{"formula": "MgHfO3", "sg": "P4mm, No. 99", "xc": "MS2", "average electron effective mass [m₀]": 0.40}
{"formula": "Mn3Zn11", "sg": "Immm, No. 71", "xc": "MACE-MPA-0 (machine-learned potential)", "bulk modulus B [GPa]": 76}
{"formula": "V3Mn4Ga", "sg": "Pmmm, No. 47", "xc": "MACE-MPA-0 (machine-learned potential)", "volume [A^3/atom]": 12.2}
{"formula": "Hf2Ge", "sg": "I4/mcm", "case": "+3% uniaxial strain along [110]", "xc": "r2SCAN", "remark": "doubtful", "E(ε) − E(0) [meV atom⁻¹]": 11.29}